DFT results

A surface Si atom (bonded to 3 Si, and to Cl of the adsorbate; 0.3 Å below the adsorbate-free surface's top heavy atom) beside the adsorbed product of the step SiCl3* → SiCl2* + Cl* (earlier: Si2Cl6 dissociates at its bond to SiCl3; SiCl3 = trichlorosilyl) on bare Si(100) p(2×2) surface with tilted dimers (areal coverage of 0.85 per square nanometer) was studied in r2SCAN on r2SCAN+rVV10 geometries (remark: the product may have lower forms), where its ground-state QTAIM charge of Si equals 0.59 e and its Bader atomic charge q(Si) in the core-hole final state, hole charge counted equals -0.54 e.